copper (111) (clean starting surface, added oxygen coverage 9.1 nm⁻²), recoil ejection of O from the surface, O bonded to 4 Cu atoms of the slab and 1.45 Å lower than the highest atom, initial velocity along the outward normal, 0.66 nm² supercell, T = 0 K by r²SCAN molecular dynamics (remark: not checked against measurements) => outward kinetic energy of escaped oxygen (estimated, 7.426 eV recoil) 0.48 eV, outward kinetic energy of escaped oxygen (estimated, 8.657 eV recoil) 2.09 eV
fluorinated (-111)-oriented surface of monoclinic-phase HfO₂ with fluorine at 18.3 atoms per square nanometre, recoil ejection of O from the surface, recoil of an O lying 1.84 Å below the topmost atom (3 O-Hf bonds to the surface) at 50° to the outward normal, random open azimuth, 1.31 nm² supercell at 0 K by r²SCAN molecular dynamics (remark: not checked against measurements) => outward kinetic energy of escaped oxygen (estimated, 14.48 eV recoil) 0.82 eV, outward kinetic energy of escaped oxygen (estimated, 15.02 eV recoil) 1.34 eV, outward kinetic energy of escaped oxygen (estimated, 17.07 eV recoil) 3.06 eV, outward kinetic energy of escaped oxygen (estimated, 22.03 eV recoil) 6.49 eV
bare tetragonal SrTiO3(001), SrO-ended, recoil ejection of O from the surface, kick along the outward normal to the O atom, which has 1 O-Ti and 4 O-Sr bonds to the surface and is outermost, 1.21 nm² cell at 0 K by r²SCAN molecular dynamics (remark: not checked against measurements; the fragment may still share charge with the slab where its flight was stopped) => outward kinetic energy of escaped oxygen (estimated, 10.05 eV recoil) 0.50 eV